PBE run on inverse perovskite Ba3PbO (No. 221) finished: E_form = -1.39 eV/atom
r2SCAN run on TmNi4Au (No. 216) finished: E_form = -0.39 eV/atom
r2SCAN run on Ni2TaGa (Fm-3m) finished: net spin moment = 0.00 μB per atom
r2SCAN run on Li2RhIr (No. 164) finished: E_form = -0.22 eV/atom
r2SCAN run on ZrCu2As2 (P-3m1) finished: theoretical density = 7.14 g cm⁻³, formation energy with respect to competing phases = -2 meV/atom, energy of cohesion = 4.42 eV/atom, Fermi-level density of states = 0.12 per eV per atom
r2SCAN run on KB4O6Br (P3) finished: volume = 19.3 Å³ per atom
r2SCAN run on Ni2Th2CmN5 (Immm) finished: largest site-resolved magnetic moment = 6.48 μ_B, μ0M = 0.57 T, Fermi-level spin polarization magnitude = 63 %, energy of the lowest non-ferromagnetic order relative to the ferromagnetic state = 35.5 meV per magnetic atom
vdW-DF-cx run on Be2TeSe (No. 160) finished: theoretical bandgap energy = 1.73 eV
r2SCAN run on Ra3ScRhO6 (No. 12) finished: volume = 17.3 Å³ per atom
HSE06 run on rubidium stannate (No. 63) finished: theoretical bandgap energy = 3.93 eV
PBE run on Ba3GeO (No. 221) finished: theoretical density = 5.27 g cm⁻³, formation energy with respect to competing phases = 37 meV/atom, energy of cohesion = 3.80 eV/atom, Fermi-level density of states = 0.04 per eV per atom
PBE run on ThRu (Pm-3m), (211) surface finished: E_vac − EF = 2.99 eV
VASP (PBEsol) run on Σ5(310) Cu boundary containing O and Y solutes finished: interfacial work of separation = 1.50 J/m2, grain boundary segregation energy = -2.52 eV per solute, Rice–Wang embrittling potency = 0.870 eV per solute
r2SCAN run on Ti2N2Se (No. 164) finished: net spin moment = 0.00 μB per atom
r2SCAN run on Ba3Y2O5Se (No. 123) finished: net spin moment = 0.00 μB per atom
r2SCAN+rVV10 run on NbMo2Re (No. 71), (010) face finished: E_vac − EF = 4.63 eV
r2SCAN+rVV10 run on rock-salt InN (Fm-3m), (100) surface finished: E_vac − EF = 4.32 eV
the study of a defect (r2SCAN+rVV10, against HSE06's band edges) run on TlCu2ICl2 (No. 11), substitutional sulfur on the chlorine site (S(Cl)) finished: defect formation energy (DFE) with EF at the center of the band gap, under defect-favoring growth conditions = 0.73 eV
HSE (33% exact exchange) with charged-cell correction run on crystal of GeO2 with gallium doping of 10^15 per cm³, thermally annealed at 1100 °C following 1100 °C growth at anion share 1 under hydrogen at 10^0 bar (remark: hydrogen from H2 or its compound with the anion, whichever gives it the lower chemical potential) finished: acceptor ionization energy EA = 0.682 eV
r2SCAN run on H|Ge1Si2|CN at +2.72% strain with 11.5×10¹² electrons per cm² finished: Stark contribution to the band-gap shift = 42 meV, Vg = 1.66 V, capacitive effective thickness = 1.75 nm
r2SCAN run on Pb2CdTeO6 (No. 14) finished: net spin moment = 0.00 μB per atom
r2SCAN+rVV10 run on BaAgBi (No. 194) finished: theoretical bandgap energy = 0.00 eV
r2SCAN+rVV10 run on Cs2Mg(CO3)2 (No. 166), (0001) face finished: depth of the valence band maximum below the vacuum level in semilocal DFT = 2.95 eV, semilocal EA = -1.74 eV
r2SCAN run on strontium thioaluminate (No. 97) finished: theoretical density = 2.71 g cm⁻³, formation energy with respect to competing phases = 27 meV/atom, energy of cohesion = 4.65 eV/atom
HSE06 with charge correction, and PBE+U band edges corrected to HSE06 run on Al27Ga9N36 with the Li–O pair defect finished: defect level above the VBM = 1.243 eV
PET-MAD (on structures that it relaxed, not DFT) run on HfNiP (No. 62), (012) face finished: activation energy for dissociative chemisorption of NH3(g) (ML potential energies and geometries) = 0.00 eV, activation energy for NH3* dissociation (ML potential energies and geometries) = 0.64 eV
r2SCAN run on K2Rh5B4 (Fmmm) finished: volume = 14.4 Å³ per atom
G0W0@r2SCAN run on Tl5Se2Br (No. 140) finished: theoretical Eg^G₀W₀ = 0.85 eV
r2SCAN run on Pt2BiSb (No. 187) finished: net spin moment = 0.00 μB per atom
Our DFT code (PBE-D3) run on SiHCl2(NHMe), 150 °C finished: energy at the saddle point on the oxide surface = 0.31 eV, reaction energy E_rxn on the oxide substrate = -0.30 eV, log₁₀ S (selectivity for oxide) = -6.23, common logarithm of the covered fraction of the less reactive surface = -4.39
PBE run on TiN/HfO2/SiO2 (t_HfO2 = 1.2 nm, t_SiO2 = 0.5 nm, O plane with 3 C) finished: interfacial work of separation = 8.66 J/m2
r2SCAN+rVV10 run on Na3TaI2F6 (No. 2), (001) face, alternate slab termination finished: E_surf = 0.23 J/m2